At the HSE06-D3//r2SCAN+rVV10 level, Si2Cl6 on OH/H-terminated Si(100)-(2×1), one of each per dimer, with the OH groups all on one side of the dimer row (intact molecule, surface coverage 0.85 nm^-2) (remark: not checked against measurements) shows an electronic adsorption energy ΔE_ads, exothermic negative of -0.73 eV. At the r2SCAN level, a Ga atom (bonded to 4 O at 1.83 to 1.92 Å) in amorphous InGaZnO4 with a low mass density of 5.24 g cm⁻³ (defect-free, melt-quenched sample 7) (remark: such values missed their lab check; a learned potential made the glass) shows a C_Q(⁷¹Ga) of 20.2 MHz and an electric field gradient asymmetry parameter of 0.62. At the HSE06 at r2SCAN's lattice level, H_i–P_Si in β-silicon nitride (space group #176) (C1 geometry, q = -2) shows a hydrogen–nitrogen bond distance in the defect center of 1.022 angstrom and a d(H···N) from the defect H to the closest acceptor it faces of 2.056 angstrom. According to LDA, w-GaN:La with La at 41.7% of cation sites (unstressed, disorder represented by a single Ga28La20N48 quasirandom cell) (remark: not checked against measurements) has a thickness coupling coefficient kt² of 4.7 %.